When ordered AgCl₀.₇₅Br₀.₂₅ in I4̄2m, No. 121 (-0.75% uniaxial strain along [001]) is calculated with PBEsol (remark: without LO-TO splitting), the highest optical phonon frequency at Γ is 201 cm-1. We ran r2SCAN on IrPdCuAl in F4̄3m, No. 216 (-0.5% uniaxial strain along [110]) and found that its ρ is 12.14 g/cm^3, its average nearest-neighbour interatomic distance is 2.581 Å, its minimum first-shell coordination distance d_min of Cu is 2.582 Å, its distance from Cu to its farthest first-shell neighbor is 2.589 Å and its mean ε_trans is 0.169 %.